crystal & symmetry & method & result \\
\hline
CsGdMo$_{2}$O$_{8}$ & P2/c, No. 13 & r2SCAN & average on-site plus induced spin moment μ$_{s}$ per Gd 7 μ_B \\
Ga$_{2}$La$_{2}$Ni$_{3}$Pd & P3m1, No. 156 & r2SCAN & Bader partial charge averaged over La sites 1.44 e; Bader partial charge averaged over Ni sites -0.59 e; Bader partial charge averaged over Pd sites -0.96 e; Bader partial charge averaged over Ga sites -0.07 e \\